Cs2TaNbO6 (P4/mmm)
functional: r2SCAN
bulk elastic modulus: 188 GPa

HfN (P-6m2, no. 187)
functional: WC
bulk elastic modulus: 256 GPa
measured: HfN (rock salt, Fm-3m): bulk modulus 306 GPa

Sr2AgAuP2 (P-6m2, no. 187)
functional: PET-OMat-S (machine-learned potential)
bulk elastic modulus: 60 GPa

BaSnNb2O6 (P4/mmm, no. 123)
functional: MACE-MPA-0 (machine-learned potential)
bulk elastic modulus: 175 GPa